When Mg1 O8 Sc4 Zn1 (F-43m, No. 216) (on the lattice of MgZnIn4O8) is calculated with DFT-r2SCAN, the mean distance to the nearest neighbour is 2.106 Å and the mean distance from the Sc site to its 6 nearest neighbours is 2.153 Å.
When an atomically thin sheet of Mo1 O6 Te1 is calculated with DFT-PBE, the mean distance to the nearest neighbour is 1.844 Å, the height between the outermost atoms is 6.889 Å, the lattice constant a is 3.726 Å, the lattice constant b is 3.763 Å and the mean distance from the Te site to its 5 nearest neighbours is 1.954 Å.
When SrSnHf2O6 (P4/mmm) is calculated with DFT-PBEsol (remark: doubtful), the mean distance to the nearest neighbour is 2.224 Å, the lattice constant c is 8.230 Å and the mean distance from the Hf site to its 6 nearest neighbours is 2.057 Å.
We ran DFT-PBE on Al1 As1 Ni1 Pt1 (Pmn21, No. 31) (+1.5% biaxial strain in the (001) plane, other dimensions held) and found that its mean distance to the nearest neighbour is 2.475 Å, its shortest distance from As to its first shell of neighbours is 2.440 Å and its longest distance from As to its first shell of neighbours is 2.932 Å.
When an atomically thin sheet of Ga1 S1 Se1 Tl1 is calculated with DFT-PBEsol, the mean distance to the nearest neighbour is 2.529 Å, the height between the outermost atoms is 5.050 Å, the lattice constant a is 3.833 Å and the mean distance from the Tl site to its 4 nearest neighbours is 2.574 Å.
We ran DFT-PBEsol on Co1 Fe1 (P-6m2, No. 187) (on the lattice of TiCo) and found that its mean distance to the nearest neighbour is 2.486 Å and its mean distance from the Fe site to its 6 nearest neighbours is 2.486 Å.
We ran DFT-PBEsol on a sheet of TaWSe4 (on the lattice of TaWS4) and found that its mean distance to the nearest neighbour is 2.531 Å, its height between the outermost atoms is 3.527 Å and its mean distance from the Se site to its 3 nearest neighbours is 2.542 Å.
We ran DFT-PBEsol on Nb3W2Si3 (P63/mcm) (on the lattice of Zr3W2Si3) and found that its mean distance to the nearest neighbour is 2.646 Å and its mean distance from the Nb site to its 15 nearest neighbours is 3.079 Å.
When As3 Ga6 N1 P1 Sb1 (Cm, No. 8) (+1% biaxial strain in the (010) plane, other dimensions held) is calculated with DFT-PBE, the mean distance to the nearest neighbour is 2.340 Å, the shortest distance from As to its first shell of neighbours is 2.434 Å and the longest distance from As to its first shell of neighbours is 2.498 Å.
When an atomically thin sheet of Nb1 S6 Ta1 W1 is calculated with DFT-PBE, the mean distance to the nearest neighbour is 2.450 Å, the height between the outermost atoms is 3.155 Å, the lattice constant a is 3.291 Å, the lattice constant b is 17.12 Å and the mean distance from the Ta site to its 6 nearest neighbours is 2.473 Å.
We ran DFT-PBEsol on Al1 Sb2 Tl1 (P-4m2, No. 115) (+1.5% shear strain between [100] and [001]) and found that its mean distance to the nearest neighbour is 2.729 Å, its shortest distance from Tl to its first shell of neighbours is 2.848 Å and its longest distance from Tl to its first shell of neighbours is 2.861 Å.
We ran DFT-PBEsol on calcite-type zinc carbonate (+1.5% biaxial strain in the (0001) plane, other dimensions held) and found that its mean distance to the nearest neighbour is 1.464 Å, its shortest distance from Zn to its first shell of neighbours is 2.134 Å and its longest distance from Zn to its first shell of neighbours is 2.134 Å.
When Al1 Ga1 N1 P1 (Pm, No. 6) (+2.25% shear strain between [010] and [100]) is calculated with DFT-PBEsol, the mean distance to the nearest neighbour is 2.038 Å, the shortest distance from N to its first shell of neighbours is 1.884 Å and the longest distance from N to its first shell of neighbours is 2.168 Å.
We ran DFT-PBE on InAlN2 (P3m1) (+3% uniaxial strain along [0001], other dimensions held) and found that its mean distance to the nearest neighbour is 1.990 Å, its shortest distance from In to its first shell of neighbours is 2.135 Å and its longest distance from In to its first shell of neighbours is 2.252 Å.
We ran DFT-PBE on ordered Si1.5Ge1.5N4 (Pm, No. 6) (+1% biaxial strain in the (001) plane, other dimensions held) and found that its mean distance to the nearest neighbour is 1.781 Å, its shortest distance from Ge to its first shell of neighbours is 1.834 Å and its longest distance from Ge to its first shell of neighbours is 1.881 Å.
We ran DFT-PBEsol on Hf3 N8 Si3 (R3, No. 146) (+2.25% shear strain between [0001] and [1-100]) and found that its mean distance to the nearest neighbour is 1.803 Å, its shortest distance from Hf to its first shell of neighbours is 1.963 Å and its longest distance from Hf to its first shell of neighbours is 2.204 Å.
We ran DFT-r2SCAN on Mg3 Pb5 S7 Se1 (R3m, No. 160) (+1.6% biaxial strain in the (0001) plane, other dimensions held) and found that its mean distance to the nearest neighbour is 2.860 Å, its shortest distance from Mg to its first shell of neighbours is 2.704 Å and its longest distance from Mg to its first shell of neighbours is 2.805 Å.
When GeSi2 (P-3m1) (+2% biaxial strain in the (0001) plane, other dimensions held) is calculated with DFT-PBEsol, the mean distance to the nearest neighbour is 2.384 Å, the shortest distance from Si to its first shell of neighbours is 2.363 Å and the longest distance from Si to its first shell of neighbours is 2.425 Å.
When Ba1 Hf2 O6 Sr1 (P4/mmm, No. 123) (+1.6% biaxial strain in the (110) plane, other dimensions held) is calculated with DFT-PBEsol, the mean distance to the nearest neighbour is 2.247 Å, the shortest distance from O to its first shell of neighbours is 2.065 Å and the longest distance from O to its first shell of neighbours is 2.126 Å.
When Mn3 O8 V1 (R-3m, No. 166) (+2.25% uniaxial strain along [11-20], other dimensions held) is calculated with PBE+D3(BJ), the mean distance to the nearest neighbour is 1.918 Å, the shortest distance from V to its first shell of neighbours is 1.921 Å and the longest distance from V to its first shell of neighbours is 1.944 Å.
We ran DFT-r2SCAN on vanadyl molybdate (P4/n, No. 85) (+3.6% shear strain between [001] and [110]) and found that its mean distance to the nearest neighbour is 1.724 Å, its shortest distance from Mo to its first shell of neighbours is 1.768 Å and its longest distance from Mo to its first shell of neighbours is 1.769 Å.
When an atomically thin sheet of tin(IV) selenide (+0.5% biaxial strain in its plane) is calculated with DFT-PBE, the mean distance to the nearest neighbour is 2.751 Å, the height between the outermost atoms is 3.180 Å, the shortest distance from Sn to its first shell of neighbours is 2.751 Å and the longest distance from Sn to its first shell of neighbours is 2.751 Å.
We ran DFT-r2SCAN on Ag9 Au1 In2 (Cmmm, No. 65) (+1.6% uniaxial strain along [100], other dimensions held) and found that its mean distance to the nearest neighbour is 2.920 Å, its shortest distance from In to its first shell of neighbours is 2.919 Å and its longest distance from In to its first shell of neighbours is 3.009 Å.
When C1 Ca3 Se1 (Pm-3m, No. 221) (on the lattice of Ca3CTe) is calculated with DFT-PBEsol, the mean distance to the nearest neighbour is 2.685 Å and the mean distance from the Se site to its 12 nearest neighbours is 3.507 Å.